Computed values

- rhombohedral scandium(III) telluride (R-3): r²SCAN+rVV10 stiffness coefficient c11 77.7 GPa, stiffness coefficient c12 22.0 GPa, stiffness coefficient c13 25.8 GPa, stiffness coefficient c33 75.0 GPa, stiffness coefficient c44 30.7 GPa, stiffness coefficient c14 -0.8 GPa
- La4GaAl (C2/m): DFT (r2SCAN) stiffness coefficient c44 25.5 GPa, stiffness coefficient c55 22.3 GPa, stiffness coefficient c66 27.3 GPa, stiffness coefficient c15 -13.9 GPa, stiffness coefficient c25 -4.8 GPa, stiffness coefficient c35 1.3 GPa